compound; system; theory; remark; result
corundum (Al2O3); defect pair of substitutional silicon on the aluminum site and a missing oxygen atom (Si_Al–v_O), charge 0, spin 1/2, about C1 symmetry, nucleus: Al with 5 O at 1.85 to 2.00 Å, 3.48 Å from the atom with the most spin; DFT-HSE06; this charge is never the stable one; "²⁷Al quadrupolar coupling constant -3.07 MHz; asymmetry parameter η 0.72; integrated spin magnetization in the atom's Voronoi volume 0.164 electrons; local s-channel spin population (PAW-sphere projection) 0.028 electrons; site-projected net spin of p character (PAW sphere) 0.034 electrons; d-orbital spin population in the atom's PAW sphere 0.012 electrons"
2H-AlN; substitutional carbon on the nitrogen site (C_N), charge +1, spin 1, about C1 symmetry, nucleus: Al with 3 N at 1.85 Å and 1 C at 2.15 Å, 2.15 Å from the atom with the most spin; r2SCAN on HSE06 geometries; -; "²⁷Al quadrupolar coupling constant 17.0 MHz; integrated spin magnetization in the atom's Voronoi volume 0.067 electrons"